Calculated properties

With RPBE at r²SCAN's lattice, we obtain for S at the N position in beta-trisilicon tetranitride (C3h-symmetric defect, net charge +1) a mean separation of the defect's sulfur atom from 3 neighbouring silicon atoms of 2.097 Å.